Computed values

[transition-state theory on r2SCAN+rVV10] one Se atom on free-standing graphene with a six-atom hole (one ring) whose 6 rim atoms are replaced by O (remark: not checked against measurements; the atom probably desorbs more easily than it passes; assumes that the spin changes freely; rough, by a factor of ten or more; no tunnelling): common logarithm of the rate per second of passage over the barrier through the sheet, from where it lands, at 25 °C = -9.7, log10 k₀ (s⁻¹) for barrier crossing through the sheet from the landing site at 25 °C = 12.9, common logarithm of the rate per second of passage over the barrier through the sheet, from where it lands, at 400 °C = 2.9, log10 k₀ (s⁻¹) for barrier crossing through the sheet from the landing site at 400 °C = 12.9